Simulation summary

| formula | symmetry | case | theory | remark | e²Qq/h of ¹¹⁵In [MHz] | spin density integrated over the atom's Voronoi cell [electrons] |
|---|---|---|---|---|---|---|
| bixbyite indium oxide | Ia-3, No. 206 | substitutional Te on the O site, charge +1, spin 1/2, about C1 symmetry, nucleus: In with 6 O at 2.12 to 2.25 Å, 4.24 Å from the atom with the most spin | PBEsol on HSE06 geometries | this charge is never the stable one | 147 | 0.010 |